Simulation summary

TmAgSn [P63mc], holes by r2SCAN + SOC (remark: The undoped crystal's own electrons and holes change the coefficient by 10 μV/K or more up to 10²⁰ per cm³ at 300 K, up to 10²¹ at 600 K and up to 10²¹ at 900 K, and the second set's often at heavier doping and lower temperature too. Those values, of which some even have their sign reversed, hang on the overlap, and on giving electrons and holes the same relaxation time. r2SCAN can close a real gap. In the DFT code and without spin-orbit coupling, HSE06 gives these bands no gap) → S at carrier concentration 1e+18 cm⁻³ and T = 300 K -14 μV K⁻¹, S at carrier concentration 1e+19 cm⁻³ and T = 300 K -14 μV K⁻¹, S at carrier concentration 1e+20 cm⁻³ and T = 300 K -14 μV K⁻¹, S at carrier concentration 1e+21 cm⁻³ and T = 300 K 5 μV K⁻¹
CaLaAgF6 [P3], holes by r2SCAN + SOC (remark: The holes are so heavy that they may hop rather than move in bands, which the calculation assumes) → S at carrier concentration 1e+18 cm⁻³ and T = 300 K 768 μV K⁻¹, S at carrier concentration 1e+19 cm⁻³ and T = 300 K 570 μV K⁻¹, S at carrier concentration 1e+20 cm⁻³ and T = 300 K 372 μV K⁻¹, S at carrier concentration 1e+21 cm⁻³ and T = 300 K 180 μV K⁻¹
ordered Cd0.5Zn0.5S [Pmc21], holes by HSE06 + SOC → S at carrier concentration 1e+18 cm⁻³ and T = 300 K 497 μV K⁻¹, S at carrier concentration 1e+19 cm⁻³ and T = 300 K 305 μV K⁻¹, S at carrier concentration 1e+20 cm⁻³ and T = 300 K 149 μV K⁻¹, S at carrier concentration 1e+21 cm⁻³ and T = 300 K 65 μV K⁻¹
Ni3Ti-type HfPd3, n-type conduction by r2SCAN + SOC (remark: The undoped crystal's own electrons and holes change the coefficient by 10 μV/K or more up to 10²¹ per cm³ at 300 K, up to 10²¹ at 600 K and up to 10²¹ at 900 K, and the second set's often at heavier doping and lower temperature too. Those values, of which some even have their sign reversed, hang on the overlap, and on giving electrons and holes the same relaxation time. HSE06 gives these bands no gap) → S at carrier concentration 1e+18 cm⁻³ and T = 300 K 2 μV K⁻¹, S at carrier concentration 1e+19 cm⁻³ and T = 300 K 2 μV K⁻¹, S at carrier concentration 1e+20 cm⁻³ and T = 300 K 2 μV K⁻¹, S at carrier concentration 1e+21 cm⁻³ and T = 300 K 2 μV K⁻¹
Ca2Sb2O7 [Imma], electrons by HSE06 + SOC → S at carrier concentration 1e+18 cm⁻³ and T = 300 K -355 μV K⁻¹, S at carrier concentration 1e+19 cm⁻³ and T = 300 K -170 μV K⁻¹, S at carrier concentration 1e+20 cm⁻³ and T = 300 K -48 μV K⁻¹
Ag2AuPS4 [Fmm2], holes by HSE06 + SOC → S at carrier concentration 1e+18 cm⁻³ and T = 300 K 521 μV K⁻¹, S at carrier concentration 1e+19 cm⁻³ and T = 300 K 326 μV K⁻¹, S at carrier concentration 1e+20 cm⁻³ and T = 300 K 159 μV K⁻¹, S at carrier concentration 1e+21 cm⁻³ and T = 300 K 83 μV K⁻¹
B-ditantalum pentoxide [C2/c], n-type conduction by HSE06 + SOC → S at carrier concentration 1e+18 cm⁻³ and T = 300 K -716 μV K⁻¹, S at carrier concentration 1e+19 cm⁻³ and T = 300 K -518 μV K⁻¹, S at carrier concentration 1e+20 cm⁻³ and T = 300 K -323 μV K⁻¹, S at carrier concentration 1e+21 cm⁻³ and T = 300 K -147 μV K⁻¹
BaCd2Ge2 [I4/mmm], n-type conduction by r2SCAN + SOC (remark: The undoped crystal's own electrons and holes change the coefficient by 10 μV/K or more up to 10²¹ per cm³ at 300 K, up to 10²¹ at 600 K and up to 10²¹ at 900 K, and the second set's often at heavier doping and lower temperature too. Those values, of which some even have their sign reversed, hang on the overlap, and on giving electrons and holes the same relaxation time. r2SCAN can close a real gap) → S at carrier concentration 1e+18 cm⁻³ and T = 300 K 2 μV K⁻¹, S at carrier concentration 1e+19 cm⁻³ and T = 300 K 2 μV K⁻¹, S at carrier concentration 1e+20 cm⁻³ and T = 300 K -1 μV K⁻¹, S at carrier concentration 1e+21 cm⁻³ and T = 300 K -16 μV K⁻¹
NbGa3 [I4/mmm], holes by HSE06 + SOC → S at carrier concentration 1e+18 cm⁻³ and T = 300 K -7 μV K⁻¹, S at carrier concentration 1e+19 cm⁻³ and T = 300 K -7 μV K⁻¹, S at carrier concentration 1e+20 cm⁻³ and T = 300 K -6 μV K⁻¹, S at carrier concentration 1e+21 cm⁻³ and T = 300 K 19 μV K⁻¹
thorium nitride bromide (ThNBr) [P4/nmm], n-type conduction by HSE06 + SOC → S at carrier concentration 1e+18 cm⁻³ and T = 300 K -428 μV K⁻¹, S at carrier concentration 1e+19 cm⁻³ and T = 300 K -236 μV K⁻¹, S at carrier concentration 1e+20 cm⁻³ and T = 300 K -82 μV K⁻¹
K2AuP [Cmcm], holes by r2SCAN + SOC (remark: The undoped crystal's own electrons and holes change the coefficient by 10 μV/K or more up to 10¹⁹ per cm³ at 900 K, and the second set's often at heavier doping and lower temperature too. Those values hang on the gap, and on giving electrons and holes the same relaxation time. r2SCAN usually makes a gap too narrow. HSE06 gives these bands a gap of 1.41 eV) → S at carrier concentration 1e+18 cm⁻³ and T = 300 K 653 μV K⁻¹, S at carrier concentration 1e+19 cm⁻³ and T = 300 K 456 μV K⁻¹, S at carrier concentration 1e+20 cm⁻³ and T = 300 K 265 μV K⁻¹, S at carrier concentration 1e+21 cm⁻³ and T = 300 K 103 μV K⁻¹
ReP3 [Pnma], n-type conduction by r2SCAN + SOC (remark: The undoped crystal's own electrons and holes change the coefficient by 10 μV/K or more up to 10¹⁹ per cm³ at 300 K, up to 10²⁰ at 600 K and up to 10²⁰ at 900 K, and the second set's often at heavier doping and lower temperature too. Those values hang on the gap, and on giving electrons and holes the same relaxation time. r2SCAN usually makes a gap too narrow. HSE06 gives these bands a gap of 0.39 eV) → S at carrier concentration 1e+18 cm⁻³ and T = 300 K -127 μV K⁻¹, S at carrier concentration 1e+19 cm⁻³ and T = 300 K -301 μV K⁻¹, S at carrier concentration 1e+20 cm⁻³ and T = 300 K -187 μV K⁻¹, S at carrier concentration 1e+21 cm⁻³ and T = 300 K -93 μV K⁻¹
SrV2F12 [P-4m2], n-type conduction by r2SCAN + SOC (remark: The electrons are so heavy that they may hop rather than move in bands, which the calculation assumes) → S at carrier concentration 1e+18 cm⁻³ and T = 300 K -738 μV K⁻¹, S at carrier concentration 1e+19 cm⁻³ and T = 300 K -540 μV K⁻¹, S at carrier concentration 1e+20 cm⁻³ and T = 300 K -342 μV K⁻¹, S at carrier concentration 1e+21 cm⁻³ and T = 300 K -157 μV K⁻¹
La2Zr2O5S2 [I4/mmm], holes by HSE06 + SOC → S at carrier concentration 1e+18 cm⁻³ and T = 300 K 498 μV K⁻¹, S at carrier concentration 1e+19 cm⁻³ and T = 300 K 301 μV K⁻¹, S at carrier concentration 1e+20 cm⁻³ and T = 300 K 129 μV K⁻¹, S at carrier concentration 1e+21 cm⁻³ and T = 300 K 31 μV K⁻¹
Ba2SiP2 [P21/c], n-type conduction by r2SCAN + SOC (remark: The undoped crystal's own electrons and holes change the coefficient by 10 μV/K or more up to 10¹⁸ per cm³ at 600 K and up to 10¹⁹ at 900 K, and the second set's often at heavier doping and lower temperature too. Those values hang on the gap, and on giving electrons and holes the same relaxation time. r2SCAN usually makes a gap too narrow. HSE06 gives these bands a gap of 0.80 eV) → S at carrier concentration 1e+18 cm⁻³ and T = 300 K -462 μV K⁻¹, S at carrier concentration 1e+19 cm⁻³ and T = 300 K -268 μV K⁻¹, S at carrier concentration 1e+20 cm⁻³ and T = 300 K -107 μV K⁻¹, S at carrier concentration 1e+21 cm⁻³ and T = 300 K -32 μV K⁻¹
Ag3In(PO4)2 [C2/m], holes by HSE06 + SOC → S at carrier concentration 1e+18 cm⁻³ and T = 300 K 703 μV K⁻¹, S at carrier concentration 1e+19 cm⁻³ and T = 300 K 505 μV K⁻¹, S at carrier concentration 1e+20 cm⁻³ and T = 300 K 309 μV K⁻¹, S at carrier concentration 1e+21 cm⁻³ and T = 300 K 128 μV K⁻¹
NaAu(SO4)2 [P21/c], n-type conduction by r2SCAN + SOC (remark: The electrons are so heavy that they may hop rather than move in bands, which the calculation assumes) → S at carrier concentration 1e+18 cm⁻³ and T = 300 K -820 μV K⁻¹, S at carrier concentration 1e+19 cm⁻³ and T = 300 K -621 μV K⁻¹, S at carrier concentration 1e+20 cm⁻³ and T = 300 K -423 μV K⁻¹, S at carrier concentration 1e+21 cm⁻³ and T = 300 K -220 μV K⁻¹
Ca3BiSb [Pmmn], electrons by r2SCAN + SOC (remark: The undoped crystal's own electrons and holes change the coefficient by 10 μV/K or more up to 10¹⁸ per cm³ at 600 K and up to 10¹⁹ at 900 K, and the second set's often at heavier doping and lower temperature too. Those values hang on the gap, and on giving electrons and holes the same relaxation time. r2SCAN usually makes a gap too narrow. HSE06 gives these bands a gap of 0.82 eV) → S at carrier concentration 1e+18 cm⁻³ and T = 300 K -597 μV K⁻¹, S at carrier concentration 1e+19 cm⁻³ and T = 300 K -400 μV K⁻¹, S at carrier concentration 1e+20 cm⁻³ and T = 300 K -207 μV K⁻¹, S at carrier concentration 1e+21 cm⁻³ and T = 300 K -51 μV K⁻¹
Ag2HgGeS4 [Pc], n-type conduction by HSE06 + SOC → S at carrier concentration 1e+18 cm⁻³ and T = 300 K -267 μV K⁻¹, S at carrier concentration 1e+19 cm⁻³ and T = 300 K -103 μV K⁻¹, S at carrier concentration 1e+20 cm⁻³ and T = 300 K -28 μV K⁻¹
Sr(ClO4)2·4H2O [P-1], holes by r2SCAN + SOC (remark: The holes are so heavy that they may hop rather than move in bands, which the calculation assumes) → S at carrier concentration 1e+18 cm⁻³ and T = 300 K 760 μV K⁻¹, S at carrier concentration 1e+19 cm⁻³ and T = 300 K 562 μV K⁻¹, S at carrier concentration 1e+20 cm⁻³ and T = 300 K 364 μV K⁻¹, S at carrier concentration 1e+21 cm⁻³ and T = 300 K 171 μV K⁻¹
Zr2O(AsO4)2 [C2/m], n-type conduction by r2SCAN + SOC → S at carrier concentration 1e+18 cm⁻³ and T = 300 K -755 μV K⁻¹, S at carrier concentration 1e+19 cm⁻³ and T = 300 K -557 μV K⁻¹, S at carrier concentration 1e+20 cm⁻³ and T = 300 K -360 μV K⁻¹, S at carrier concentration 1e+21 cm⁻³ and T = 300 K -171 μV K⁻¹
SrGeWO6 [P312], n-type conduction by HSE06 + SOC → S at carrier concentration 1e+18 cm⁻³ and T = 300 K -506 μV K⁻¹, S at carrier concentration 1e+19 cm⁻³ and T = 300 K -310 μV K⁻¹, S at carrier concentration 1e+20 cm⁻³ and T = 300 K -137 μV K⁻¹, S at carrier concentration 1e+21 cm⁻³ and T = 300 K -34 μV K⁻¹
Sr6Se5 [C2/m], holes by HSE06 + SOC → S at carrier concentration 1e+18 cm⁻³ and T = 300 K 726 μV K⁻¹, S at carrier concentration 1e+19 cm⁻³ and T = 300 K 528 μV K⁻¹, S at carrier concentration 1e+20 cm⁻³ and T = 300 K 330 μV K⁻¹, S at carrier concentration 1e+21 cm⁻³ and T = 300 K 133 μV K⁻¹
orthorhombic κ-gallium sesquioxide, n-type conduction by HSE06 + SOC → S at carrier concentration 1e+18 cm⁻³ and T = 300 K -325 μV K⁻¹, S at carrier concentration 1e+19 cm⁻³ and T = 300 K -144 μV K⁻¹, S at carrier concentration 1e+20 cm⁻³ and T = 300 K -38 μV K⁻¹